r²SCAN with a full core hole gives an O atom (neighbours Ga at 1.86 Å (which has 4 O), Zn at 2.03 Å (4 O), Zn at 2.05 Å (4 O), Zn at 2.11 Å (5 O)) in a-Ga-Zn-O (cation ratio Ga:Zn = 2:1) (pristine, quenched model 5, 1 eV broadening, energies calibrated against the measured ZnO peak) (remark: such values missed their lab check; a learned potential made the glass) an onset energy of the oxygen K-edge NEXAFS spectrum at the 0.25 Mb level of 532.43 eV, an O K-edge XAS intensity-weighted average energy (IWAE, 528–548 eV) of 538.69 eV, an O K-edge XAS peak position (1st of 3 peaks) of 534.9 eV, an O K-edge absorption peak energy (2nd of 3 peaks) of 538.3 eV and an O K-edge absorption peak energy (3rd of 3 peaks) of 543.1 eV. r²SCAN with half a core hole predicts that an O atom (neighbours Ga at 1.84 Å (which has 4 O), In at 2.17 Å (6 O), In at 2.19 Å (6 O)) in amorphous In-Ga-Zn-O (In:Ga:Zn = 3:1:1) (pristine, quenched model 8, 1 eV broadening, energies calibrated against the measured ZnO peak) (remark: such values missed their lab check; a learned potential made the glass) has an onset energy of the oxygen K-edge NEXAFS spectrum at the 0.25 Mb level of 532.21 eV, an O K-edge XAS intensity-weighted average energy (IWAE, 528–548 eV) of 538.28 eV, an O K-edge XAS peak position (1st of 2 peaks) of 534.4 eV and an O K-edge absorption peak energy (2nd of 2 peaks) of 537.7 eV. LAK with a full core hole on r²SCAN geometries gives an O atom (neighbours Ga at 1.89 Å (which has 4 O), Ga at 1.90 Å (4 O), Ga at 2.02 Å (4 O); 1.98 Å from the defect) at an O vacancy (charge 0; the missing O was bonded to 3 Ga; nearest metals Ga at 1.5 Å, Ga at 1.7 Å, Ga at 1.9 Å, Ga at 3.6 Å and Ga at 3.6 Å) in a-In-Ga-O (cation ratio In:Ga = 1:5) (spectral broadening 1 eV, measured ZnO peak used as the energy calibration standard) (remark: such values missed their lab check; a learned potential made the glass) an onset energy of the oxygen K-edge NEXAFS spectrum at the 0.25 Mb level of 531.60 eV, an O K-edge XAS intensity-weighted average energy (IWAE, 528–548 eV) of 538.82 eV, an O K-edge XAS peak position (1st of 5 peaks) of 532.9 eV, an O K-edge absorption peak energy (2nd of 5 peaks) of 534.5 eV, an O K-edge absorption peak energy (3rd of 5 peaks) of 538.1 eV and an energy position of peak 4 of 5 in the O K-edge X-ray absorption near-edge structure of 540.3 eV. r²SCAN with a full core hole gives an O atom (neighbours Ga at 1.80 Å (which has 4 O), Ga at 1.86 Å (5 O), In at 2.33 Å (6 O); 2.6 Å from the defect) at an O vacancy (charge 0; the missing O was bonded to 3 Ga; nearest metals Ga at 1.6 Å, Ga at 2.0 Å, Ga at 2.1 Å, In at 3.3 Å and Ga at 3.4 Å) in a-In-Ga-O (cation ratio In:Ga = 1:2) (spectral broadening 1 eV, measured ZnO peak used as the energy calibration standard) (remark: such values missed their lab check; a learned potential made the glass; includes a lasting rearrangement of the glass) an onset energy of the oxygen K-edge NEXAFS spectrum at the 0.25 Mb level of 531.91 eV, an O K-edge XAS intensity-weighted average energy (IWAE, 528–548 eV) of 538.61 eV, an O K-edge XAS peak position (1st of 2 peaks) of 534.3 eV and an O K-edge absorption peak energy (2nd of 2 peaks) of 538.2 eV. LAK with a full core hole on r²SCAN geometries gives an O atom (neighbours Ga at 1.93 Å (which has 5 O), Zn at 2.03 Å (5 O), In at 2.12 Å (6 O), In at 2.28 Å (6 O)) in amorphous InGaZnO4 cooled from the melt at 270 K/ps (lower-energy rearrangement of defect-free quenched sample 5, with a broadening of 1 eV, photon energies calibrated to the peak measured for ZnO) (remark: such values missed their lab check; a learned potential made the glass) an onset energy of the oxygen K-edge NEXAFS spectrum at the 0.25 Mb level of 532.29 eV, an O K-edge XAS intensity-weighted average energy (IWAE, 528–548 eV) of 538.53 eV, an O K-edge XAS peak position (1st of 3 peaks) of 534.3 eV, an O K-edge absorption peak energy (2nd of 3 peaks) of 537.6 eV and an O K-edge absorption peak energy (3rd of 3 peaks) of 539.6 eV. LAK with a full core hole on r²SCAN geometries gives an O atom (neighbours Ga at 1.92 Å (which has 4 O), Zn at 1.93 Å (4 O), Zn at 2.10 Å (4 O), Zn at 2.13 Å (4 O)) in a-Ga-Zn-O (cation ratio Ga:Zn = 1:5) (pristine, quenched model 5, 1 eV broadening, energies calibrated against the measured ZnO peak) (remark: such values missed their lab check; a learned potential made the glass) an onset energy of the oxygen K-edge NEXAFS spectrum at the 0.25 Mb level of 532.09 eV, an O K-edge XAS intensity-weighted average energy (IWAE, 528–548 eV) of 538.45 eV, an O K-edge XAS peak position (1st of 3 peaks) of 533.7 eV, an O K-edge absorption peak energy (2nd of 3 peaks) of 535.6 eV and an O K-edge absorption peak energy (3rd of 3 peaks) of 541.9 eV. r²SCAN with a full core hole gives an O atom (neighbours Zn at 1.98 Å (which has 4 O), In at 2.16 Å (6 O), In at 2.19 Å (6 O), In at 2.30 Å (6 O)) in a-In-Zn-O (cation ratio In:Zn = 2:1) (pristine, quenched model 6, 1 eV broadening, energies calibrated against the measured ZnO peak) (remark: such values missed their lab check; a learned potential made the glass) an onset energy of the oxygen K-edge NEXAFS spectrum at the 0.25 Mb level of 531.72 eV, an O K-edge XAS intensity-weighted average energy (IWAE, 528–548 eV) of 538.20 eV, an O K-edge XAS peak position (1st of 4 peaks) of 533.6 eV, an O K-edge absorption peak energy (2nd of 4 peaks) of 536.9 eV, an O K-edge absorption peak energy (3rd of 4 peaks) of 539.5 eV and an energy position of peak 4 of 4 in the O K-edge X-ray absorption near-edge structure of 545.2 eV. LAK with a full core hole on r²SCAN geometries gives an O atom (of a hydroxyl; neighbours Ga at 1.91 Å (which has 4 O), Ga at 1.95 Å (5 O); H at 1.016 Å; 1.02 Å from the defect) at interstitial H (charge +1; as a hydroxyl; nearest metals Ga at 2.3 Å, Ga at 2.5 Å, In at 2.7 Å, In at 3.1 Å and In at 3.3 Å) in a-In-Ga-O (cation ratio In:Ga = 2:1) (spectral broadening 1 eV, measured ZnO peak used as the energy calibration standard) (remark: such values missed their lab check; a learned potential made the glass; includes a lasting rearrangement of the glass) an onset energy of the oxygen K-edge NEXAFS spectrum at the 0.25 Mb level of 533.75 eV, an O K-edge XAS intensity-weighted average energy (IWAE, 528–548 eV) of 540.06 eV, an O K-edge XAS peak position (1st of 2 peaks) of 535.3 eV and an O K-edge absorption peak energy (2nd of 2 peaks) of 539.5 eV. r²SCAN with a full core hole predicts that an O atom (neighbours Ga at 1.85 Å (which has 4 O), Ga at 1.87 Å (5 O), Zn at 2.00 Å (4 O), Ga at 2.14 Å (5 O)) in amorphous In-Ga-Zn-O (In:Ga:Zn = 1:2:1) (pristine, quenched model 7, 1 eV broadening, energies calibrated against the measured ZnO peak) (remark: such values missed their lab check; a learned potential made the glass) has an onset energy of the oxygen K-edge NEXAFS spectrum at the 0.25 Mb level of 533.38 eV, an O K-edge XAS intensity-weighted average energy (IWAE, 528–548 eV) of 539.16 eV, an O K-edge XAS peak position (1st of 3 peaks) of 535.5 eV, an O K-edge absorption peak energy (2nd of 3 peaks) of 539.5 eV and an O K-edge absorption peak energy (3rd of 3 peaks) of 544.3 eV. r²SCAN with a full core hole gives an O atom (neighbours In at 2.06 Å (which has 5 O), In at 2.07 Å (5 O), In at 2.08 Å (6 O); 2.41 Å from the defect) at an O vacancy (charge +2; the missing O was bonded to 4 In; nearest metals In at 2.4 Å, In at 2.4 Å, In at 2.6 Å, In at 2.7 Å and Ga at 3.3 Å) in amorphous In-Ga-Zn oxide (In:Ga:Zn = 3:2:1) (1 eV broadening, energy scale calibrated to ZnO's measured peak) (remark: such values missed their lab check; a learned potential made the glass; includes a lasting rearrangement of the glass) an onset energy of the oxygen K-edge NEXAFS spectrum at the 0.25 Mb level of 531.49 eV, an O K-edge XAS intensity-weighted average energy (IWAE, 528–548 eV) of 538.14 eV, an O K-edge XAS peak position (1st of 3 peaks) of 533.4 eV, an O K-edge absorption peak energy (2nd of 3 peaks) of 538.6 eV and an O K-edge absorption peak energy (3rd of 3 peaks) of 543.4 eV. LAK with a full core hole on r²SCAN geometries predicts that an O atom (neighbours Ga at 1.89 Å (which has 4 O), Ga at 1.89 Å (4 O), Zn at 2.09 Å (5 O), Zn at 2.16 Å (4 O)) in amorphous Ga-Zn oxide (Ga:Zn = 1:1) (defect-free, quenched sample 5, 1 eV broadening, energy scale calibrated to ZnO's measured peak) (remark: such values missed their lab check; a learned potential made the glass) has an onset energy of the oxygen K-edge NEXAFS spectrum at the 0.25 Mb level of 533.05 eV, an O K-edge XAS intensity-weighted average energy (IWAE, 528–548 eV) of 538.51 eV, an O K-edge XAS peak position (1st of 2 peaks) of 535.2 eV and an O K-edge absorption peak energy (2nd of 2 peaks) of 544.2 eV. LAK with a full core hole on r²SCAN geometries gives an O atom (of a hydroxyl; neighbours In at 2.16 Å (which has 6 O), In at 2.22 Å (5 O), Zn at 2.28 Å (5 O); H at 0.964 Å; 0.96 Å from the defect) at interstitial H (charge +1; as a hydroxyl; nearest metals In at 2.7 Å, In at 2.8 Å, Zn at 2.8 Å, Zn at 2.8 Å and Ga at 3.1 Å) in amorphous In-Ga-Zn-O (In:Ga:Zn = 2:1:3) (spectral broadening 1 eV, measured ZnO peak used as the energy calibration standard) (remark: such values missed their lab check; a learned potential made the glass; includes a lasting rearrangement of the glass) an onset energy of the oxygen K-edge NEXAFS spectrum at the 0.25 Mb level of 533.20 eV, an O K-edge XAS intensity-weighted average energy (IWAE, 528–548 eV) of 539.19 eV, an O K-edge XAS peak position (1st of 2 peaks) of 534.8 eV and an O K-edge absorption peak energy (2nd of 2 peaks) of 539.9 eV. r²SCAN with a full core hole gives an O atom (neighbours Ga at 1.85 Å (which has 4 O), Ga at 1.92 Å (4 O), Ga at 1.99 Å (4 O); 2.22 Å from the defect) at an O vacancy (charge +2; the missing O was bonded to 4 Ga; nearest metals Ga at 1.9 Å, Ga at 2.1 Å, Ga at 2.2 Å, Ga at 2.4 Å and Ga at 3.6 Å) in amorphous Ga-Zn oxide (Ga:Zn = 5:1) (1 eV broadening, energy scale calibrated to ZnO's measured peak) (remark: such values missed their lab check; a learned potential made the glass) an onset energy of the oxygen K-edge NEXAFS spectrum at the 0.25 Mb level of 532.73 eV, an O K-edge XAS intensity-weighted average energy (IWAE, 528–548 eV) of 538.56 eV, an O K-edge XAS peak position (1st of 2 peaks) of 534.0 eV and an O K-edge absorption peak energy (2nd of 2 peaks) of 537.6 eV. r²SCAN with half a core hole predicts that an O atom (neighbours Ga at 1.92 Å (which has 4 O), Ga at 1.99 Å (5 O), In at 2.29 Å (5 O), In at 2.49 Å (5 O); 2.53 Å from the defect) at an O vacancy (charge +2; the missing O was bonded to 2 In and 2 Ga; nearest metals Ga at 2.1 Å, In at 2.3 Å, Ga at 2.4 Å, In at 2.7 Å and Ga at 3.3 Å) in amorphous In-Ga-Zn-O (In:Ga:Zn = 2:3:1) (spectral broadening 1 eV, measured ZnO peak used as the energy calibration standard) (remark: such values missed their lab check; a learned potential made the glass) has an onset energy of the oxygen K-edge NEXAFS spectrum at the 0.25 Mb level of 532.16 eV, an O K-edge XAS intensity-weighted average energy (IWAE, 528–548 eV) of 538.52 eV, an O K-edge XAS peak position (1st of 2 peaks) of 534.5 eV and an O K-edge absorption peak energy (2nd of 2 peaks) of 539.8 eV. r²SCAN with a full core hole predicts that an O atom (neighbours Ga at 1.79 Å (which has 4 O), Ga at 1.95 Å (5 O), Zn at 1.97 Å (4 O)) in amorphous In-Ga-Zn-O (In:Ga:Zn = 1:4:1) (pristine, quenched model 6, 1 eV broadening, energies calibrated against the measured ZnO peak) (remark: such values missed their lab check; a learned potential made the glass) has an onset energy of the oxygen K-edge NEXAFS spectrum at the 0.25 Mb level of 532.35 eV, an O K-edge XAS intensity-weighted average energy (IWAE, 528–548 eV) of 538.89 eV, an O K-edge XAS peak position (1st of 4 peaks) of 533.7 eV, an O K-edge absorption peak energy (2nd of 4 peaks) of 537.3 eV, an O K-edge absorption peak energy (3rd of 4 peaks) of 539.4 eV and an energy position of peak 4 of 4 in the O K-edge X-ray absorption near-edge structure of 542.3 eV. r²SCAN with half a core hole gives an O atom (neighbours In at 2.19 Å (which has 5 O), In at 2.21 Å (5 O), In at 2.23 Å (6 O), In at 2.34 Å (5 O)) in a-In-Zn-O (cation ratio In:Zn = 5:1) (pristine, quenched model 4, 1 eV broadening, energies calibrated against the measured ZnO peak) (remark: such values missed their lab check; a learned potential made the glass) an onset energy of the oxygen K-edge NEXAFS spectrum at the 0.25 Mb level of 531.08 eV, an O K-edge XAS intensity-weighted average energy (IWAE, 528–548 eV) of 538.13 eV, an O K-edge XAS peak position (1st of 3 peaks) of 532.8 eV, an O K-edge absorption peak energy (2nd of 3 peaks) of 536.9 eV and an O K-edge absorption peak energy (3rd of 3 peaks) of 540.5 eV.